Si3H8* dissociation to SiH3SiH2SiH2* + H* on Si-terminated IrSi(011) (cell axes ordered b < a < c) | RPBE//rev-vdW-DF2 (remark: not checked against measurements; an adsorbate has partly split) | reaction energy (each species adsorbed separately): -1.82 eV
step in which adsorbed Ir(CH2CHCH2)2 and adsorbed O react to give adsorbed Ir(CH2CHCH2) and adsorbed CH2CH(CH2)O on Ir(111) | r²SCAN+rVV10//rev-vdW-DF2 (remark: this method puts whole depositions too far uphill) | reaction energy (each species adsorbed separately): 0.29 eV
elementary step Ta(NH3)Cl2* → Ta(NH2)Cl2* + H* on the N-terminated (10-11) surface of ε-phase TaN | RPBE//rev-vdW-DF2 (remark: this method puts whole depositions too far uphill) | reaction energy (each species adsorbed separately): -1.19 eV
porous carbon-doped oxide (SiCOH) with a methyl-to-silicon ratio of 2:3 (Si27C18O45H54 supercell), reaction Si-O + HCl → Si-Cl + H-O of one molecule with one Si-O bond, one representative site, d(Si–O) = 1.62 Å, ∠Si–O–Si = 150°, attacked Si bound to 3 O + 1 C, leaving O to 2 Si | r²SCAN+rVV10 (remark: this method missed its lab check on reaction energies; the glass is a bond-switching model) | reaction energy (from the free gas and the empty glass, negative if favourable): 0.38 eV
the reaction NH3* + O* → NH2* + OH* on Al-terminated γ-TiAl(110) | RPBE//rev-vdW-DF2 (remark: not checked against measurements) | reaction energy (each species adsorbed separately): 0.59 eV
reaction Ta(CH3NCH2)(N(CH3)2)* → Ta(N(CH3)2)* + CH3NCH2* on Al-terminated Al3Ta(110) | rev-vdW-DF2 (remark: this method puts whole depositions too far uphill) | reaction energy (each species adsorbed separately): 1.34 eV
reaction Ru(Cp)* + H* → Ru* + CpH* on Ru/Si-terminated CsCl-type RuSi(110) | RPBE//rev-vdW-DF2 (remark: this method puts whole depositions too far uphill) | reaction energy (each species adsorbed separately): 1.62 eV
RuO3(a) → RuO2(a) + O(a) on the Ru(0001) surface with a preadsorbed iodine density of 5.9 atoms/nm², surface cell area 1.02 nm² | optB88-vdW//rev-vdW-DF2 (remark: this method puts whole depositions too far uphill) | reaction energy (each species adsorbed separately): -1.13 eV
bare Mo(110), reaction MoO2Cl2 → MoO2Cl* + Cl* at a full inhibitor layer of (diethylamino)trimethylsilane (bound by SiMe3(NEt2) → C4H10N* + SiC3H9*; 1.3 per nm²), less one molecule per cell,, 1.54 nm² cell | optB88-vdW//r²SCAN+rVV10 (remark: not checked against measurements) | reaction energy (from the separated reactants to the adsorbed products): -5.23 eV
SiH2SiH2 fragmentation from the adsorbed state to give 2 SiH2* on Si-terminated, (210)-oriented TiSi (cell edges b < c < a) | RPBE//rev-vdW-DF2 (remark: not checked against measurements) | reaction energy (each species adsorbed separately): 0.41 eV
MgF2(110), ligand transfer F* + Hhfac → hfac* + HF, which hands hfac to a top Mg atom (originally bonded to 5 F), 1.58 nm² cell | RPBE//r²SCAN+rVV10 (remark: not checked against measurements; the product has a lower form) | reaction energy (from the separated reactants to the separated products): 1.09 eV
bare Cu(111), reaction pyrrole → C4H4N* + H* (by C-H scission), 0.88 nm² cell | RPBE//r²SCAN+rVV10 (remark: not checked against measurements) | reaction energy (from the separated reactants to the adsorbed products, with the surface annealed): 1.00 eV